ωB97M-V/SMD//B3LYP-D4 predicts that the fourth transition state in the aqueous cleavage of the Ga-O bond of Ga(OH)2(H2O)-OSi(OH)3 (a cluster model of a silicate of Ga) by H3PO4 (3 further explicit waters, etchant at 1 mol/L, a path on which the metal first binds the new group; at this point: Ga-O breaks) has a Wiberg bond index of the Ga–O bond to the leaving group of 0.10, an IAO atomic charge at the Ga centre of 1.38 e and a leaving-oxygen IAO charge of -0.90 e.